Simulation summary

At the rev-vdW-DF2 level, CCO_ads on iridium (100) shows a smallest bond length between C of the adsorbate and Ir of the surface of 2.19 angstrom, an intramolecular C–C bond length of the adsorbed species of 1.35 angstrom and an adsorbate C–O bond length of 1.16 angstrom.